Task: estimate the transition-state theory on r2SCAN+rVV10 (no better than guessing on published processes) result for the initial uptake of MoO2Cl2 with no inhibitor on θ-TaN(0001), with a full layer of NH in the places of the next N versus amorphous HfO2 with 6.7 OH per nm² (10 Pa precursor partial pressure) (remark: this method missed its lab check on sticking probabilities; first steps on ideal surfaces, not a film's selectivity; one patch of a glass that a learned potential made; the limits are for a further step that takes 1 s or no time; this approach missed its lab check on selectivity).
Answer: lower limit of log10 of the uptake rate on NH-covered TaN over that on HfO2 (400 °C) -5.6, lower limit of log10 of the uptake rate on NH-covered TaN over that on HfO2 (550 °C) -5.3, upper limit of log10 of the uptake rate on NH-covered TaN over that on HfO2 (400 °C) -4.2 and upper limit of log10 of the uptake rate on NH-covered TaN over that on HfO2 (550 °C) -4.1